| crystal | symmetry | method | result |
|---|---|---|---|
| Fe2RuGa | P4/mmm, tetragonal | r²SCAN | 3d-projected local density of states at the Fermi level per eV per iron atom 0.37; 4d-projected local density of states at the Fermi level per eV per ruthenium atom 0.77; 4s-projected local density of states at the Fermi level per eV per gallium atom 0.053; 4p-projected local density of states at the Fermi level per eV per gallium atom 0.15 |
| Y3PdCu3 | Imm2, orthorhombic | r²SCAN | volume 20.7 Å^3/atom |
| InSi23 | Pm-3n | r²SCAN | g(EF) 0.19 per eV per atom |
| Ca3ZnGa2 | Cmmm, orthorhombic | r²SCAN | average QTAIM atomic volume of Ca 15.0 Å³; average QTAIM atomic volume of Zn 31.9 Å³; average QTAIM atomic volume of Ga 34.5 Å³ |
| CuV3O8 | Cm | r²SCAN | bulk modulus under hydrostatic loading 54.2 GPa |
| Ba3AgNb2O9 | C2/m | r2SCAN shifted to the HSE06 gap | n(0) 2.25; ε∞ 5.06; real part of the complex refractive index at 589 nm 2.59; long-wavelength refractive-index anisotropy 0.266; birefringence at a wavelength of 589 nm 0.832; photon energy hν at the 1 per micron onset of direct absorption 2.26 eV |
| TaNiGe | Pnma, orthorhombic | r²SCAN | bulk modulus B0 218 GPa |
| Na3Cr(AsO4)(CO3) | P21/m, monoclinic | r2SCAN+U | ΔEf -1.89 eV per atom |